Calculated properties

- Rh2O3(II)-type In2O3, +3% biaxial strain in the (001) plane: GGA-PBEsol (remark: doubtful) direction-averaged optical dielectric constant 5.802, long-wavelength refractive index n_∞ averaged over polarisation directions 2.409 [expt.: unstrained In2O3 (Ia-3): electronic permittivity = 3.95, refractive index = 1.958]
- Tl2SBr6 in Fm-3m: LDA direction-averaged optical dielectric constant 8.099, long-wavelength refractive index n_∞ averaged over polarisation directions 2.846, birefringence (n_e − n_o) 0.000
- CaGaTaO5 in C2/c: HLE16 direction-averaged optical dielectric constant 3.804, long-wavelength refractive index n_∞ averaged over polarisation directions 1.950
- Hf2SnPbO8 in C2: GGA-PBEsol direction-averaged optical dielectric constant 5.858, long-wavelength refractive index n_∞ averaged over polarisation directions 2.420
- CaTlSbBr5Cl in P1: GGA-PBEsol direction-averaged optical dielectric constant 4.226, long-wavelength refractive index n_∞ averaged over polarisation directions 2.056
- Cs6Au2I3Br in C2: GGA-PBEsol direction-averaged optical dielectric constant 3.128, long-wavelength refractive index n_∞ averaged over polarisation directions 1.769
- RbKAuP in Ama2: GGA-PBEsol (remark: doubtful) direction-averaged optical dielectric constant 6.961, long-wavelength refractive index n_∞ averaged over polarisation directions 2.638
- K7TaO6 in R3: r²SCAN+D3(BJ) direction-averaged optical dielectric constant 3.143, long-wavelength refractive index n_∞ averaged over polarisation directions 1.773, birefringence (n_e − n_o) -0.058
- MgCdZn2Te4 in P3m1: GGA-PBEsol (remark: doubtful) direction-averaged optical dielectric constant 7.961, orientation-averaged phonon thermal conductivity at 300 K 4.876 W m⁻¹ K⁻¹, 300 K lattice thermal conductivity (LTC) transverse to the c axis 5.375 W m⁻¹ K⁻¹, κ_L along the c axis at 300 K 3.877 W m⁻¹ K⁻¹, Tr(κ_L)/3 at 300 K with zero isotopic mass variance 4.995 W m⁻¹ K⁻¹, long-wavelength refractive index n_∞ averaged over polarisation directions 2.821
- Cu2GaBTe4 in I-4, +1% uniaxial strain along [100], other dimensions held: GGA-PBEsol (remark: doubtful) direction-averaged optical dielectric constant 13.28, long-wavelength refractive index n_∞ averaged over polarisation directions 3.644
- zinc-blende CdS in F-43m, +0.8% uniaxial strain along [111]: r²SCAN direction-averaged optical dielectric constant 5.500, long-wavelength refractive index n_∞ averaged over polarisation directions 2.345 [expt.: unstrained CdS (hawleyite, F-43m): refractive index = 2.5 (at 589 nm); unstrained CdS (zincblende, F-43m): electronic permittivity = 5.27]
- CdMg3Te4 in R3m: r²SCAN+D3(BJ)-ATM direction-averaged optical dielectric constant 5.493, long-wavelength refractive index n_∞ averaged over polarisation directions 2.344, birefringence (n_e − n_o) -0.022
- cubic perovskite CsYbCl3 in Pm-3m: GGA-PBEsol (remark: doubtful) direction-averaged optical dielectric constant 2.916, long-wavelength refractive index n_∞ averaged over polarisation directions 1.708
- GaAl2Sb3 in Imm2: GGA-PBEsol (remark: doubtful) direction-averaged optical dielectric constant 14.00, long-wavelength refractive index n_∞ averaged over polarisation directions 3.741
- Ba3Sb2O8 in R-3m: AK13 direction-averaged optical dielectric constant 3.264, long-wavelength refractive index n_∞ averaged over polarisation directions 1.807, birefringence (n_e − n_o) 0.061
- K2PdF6 in P-3m1: HLE16 direction-averaged optical dielectric constant 2.285, long-wavelength refractive index n_∞ averaged over polarisation directions 1.512, birefringence (n_e − n_o) -0.058